AgGaSeS (space group I2₁2₁2₁), (110) face, terminated by S over AgGa, from the bulk band edges by HSE06 -> E_vac − E_VBM 6.35 eV
CaZnO₂ (space group Pna2₁), (110) face, terminated by ZnO over ZnO, from the bulk band edges by HSE06 -> E_vac − E_VBM 7.49 eV
orthorhombic silver indium sulfide, (100) face, terminated by AgInS₂ over AgInS₂ and AgInS₂, from the bulk band edges by HSE06 -> E_vac − E_VBM 6.62 eV
Cu₂CdSiSe₃S (space group Cm), (001) face, terminated by half a layer of Cu over Se, from the bulk band edges by HSE06 -> E_vac − E_VBM 5.50 eV
MgCdSn₂P₄ (space group I-4), (110) face, terminated by CdSnP₂ over MgSnP₂, from the bulk band edges by r2SCAN+rVV10 -> E_vac − E_VBM 5.63 eV
VIrGe (space group F-43m), (311) face, terminated by V over Ge, from the bulk band edges by r2SCAN -> E_vac − E_VBM 4.70 eV
SrTaF₇ (space group P2₁/m), (10-1) face, terminated by F over 2 F, F, Ta, Sr and 2 F, from the bulk band edges by HSE06 -> E_vac − E_VBM 11.06 eV
SrTi4O8 (space group P-1), (100) surface, ending in 2 O over 2 Ti, from the bulk band edges by r2SCAN+U -> E_vac − E_VBM 5.25 eV
Ca2CrVO7 (space group Cm), (31-1) surface, ending in half a plane of O over O, half a plane of O and Ca, from the bulk band edges by r2SCAN+U -> E_vac − E_VBM 5.83 eV
ThTi₂O₆ (thorium titanate) (space group C2/c), (31-1) face, terminated by 2 O over O, from the bulk band edges by r2SCAN -> E_vac − E_VBM 7.11 eV
Ba₃SiO₅ (tribarium silicate) (space group I4/mcm), (112) face, terminated by half a layer of Ba over O, from the bulk band edges by HSE06 -> E_vac − E_VBM 3.10 eV
Cu₂AlBSe₄ (space group I-4), (110) face, terminated by CuBSe₂ over Se, from the bulk band edges by HSE06 -> E_vac − E_VBM 5.79 eV